Calculated properties

P63/m AcCl3(11-20) on P-4m2 CdZnTe2(100) [zincblende (110)] by r2SCAN+rVV10 with HSE06 band edges -> valence band offset (film relative to the substrate) -3.33 eV, conduction band offset (film relative to the substrate) 1.42 eV
GaF3 (01-12) (R-3c) on top of TeO2 (100) (P41212) by r2SCAN+rVV10 with HSE06 band edges -> valence band offset (film relative to the substrate) -6.87 eV, conduction band offset (film relative to the substrate) -3.23 eV